{"compound": "HfZrPt2", "space_group": "P4mm", "method": "r²SCAN", "bulk modulus B [GPa]": 143}
{"compound": "CaNi2SiAs(100) surface", "space_group": "#107", "system": "film thickness 7.9 Å", "method": "r²SCAN", "nearest-neighbor distance averaged over all atoms [Å]": 2.385, "slab thickness d between the centres of the outermost atoms [Å]": 6.408, "shortest interatomic distance [Å]": 2.186}
{"compound": "KRbAg2O4", "space_group": "#38", "method": "optPBE-vdW", "remark": "doubtful", "reciprocal of the direction-averaged inverse hole effective mass [mₑ]": 4.144}
{"compound": "NbMnRu2", "space_group": "#123", "system": "neutral Ru-on-Nb antisite defect (Ru_Nb), 32-site supercell", "method": "r²SCAN", "density of states within about 0.4 eV of the Fermi energy [states/eV per atom]": 0.625, "spin polarisation in the vicinity of the Fermi level [%]": 51.36, "total magnetic moment per cell [μB]": 34.44, "largest local spin magnetic moment μ_spin [μB]": 3.782}
{"compound": "Tl3OAt", "space_group": "#194", "method": "LDA", "calculated maximum gap around the Fermi energy [eV]": 1.050, "calculated energy separation between the highest filled and lowest empty states [eV]": 1.050}
{"compound": "Ti4Pt5Zn", "space_group": "P4/mmm", "method": "GGA-PBEsol", "formation energy per atom [eV per atom]": -0.88}
{"compound": "Zr3TaSe8", "system": "sheet", "method": "r2SCAN+D3(BJ)", "vacuum work function [eV]": 5.08}
{"compound": "Bi2O2BrI", "space_group": "#99", "system": "2D form, 1-layer", "method": "r2SCAN+D3(BJ)", "me* [mₑ]": 0.23}